First-principles data

* AuCu3-type LaBi₃: PBE+D3 (remark: doubtful) average v_F 8.424 10⁵ m/s
* GaAlN₂ (space group R3m), R3m ordered phase, 50% dissimilar pairs: PBE+D3(BJ) (remark: doubtful: it includes the strain energy of another functional's geometry) energy relative to the Pm ordering 1.383 meV atom⁻¹
* Li₂PdIn (space group F4̄3m): SevenNet-l3i5 (machine-learned potential) V/N 16.5 Å³/atom
* Ge₃Si₃N₈ (space group P6̄), pressurized to 15 GPa: PBE calculated minimum vertical band gap 3.654 eV
* Cu₃Cd₃P₄ (space group P4̄3m): PET-OMAD-S (machine-learned potential) lowest zone-centre optic mode frequency (negative when imaginary) 22.03 1/cm
* Hf3SnS8 (space group P-4m2): SevenNet-l3i5 (machine-learned potential) V/N 21.0 Å³/atom
* PbSnI₆, 2D sheet, under an in-plane biaxial strain of +1.2%: GLLB-SC calculated band gap E_g 1.80 eV
* PbCdSSe (space group P3m1): PBEsol harmonic average of the effective mass of holes over crystal directions 0.658 m₀